1. TiN(100) (bare) vs. a-Si3N4 (NH2: 4.3 nm⁻², NH: 4.3 nm⁻²), initial uptake of RuO4 after the inhibitor trichloro(propyl)silane (100 Pa; a full layer wherever it stays), precursor partial pressure 10 Pa: transition-state theory on rev-vdW-DF2//r²SCAN+rVV10 (no better than guessing on published processes) (remark: this method missed its lab check on sticking probabilities; first steps on ideal surfaces, not a film's selectivity; one patch of a glass that a learned potential made; the limits are for a further step that takes 1 s or no time; the slab has a lower form; this approach missed its lab check on selectivity; uptake on Si3N4 may be too low; uptake on TiN(100) may be too high) lower limit of log10 of the uptake rate on TiN(100) over that on Si3N4 (350 °C) 9.6, upper limit of log10 of the uptake rate on TiN(100) over that on Si3N4 (350 °C) 11.4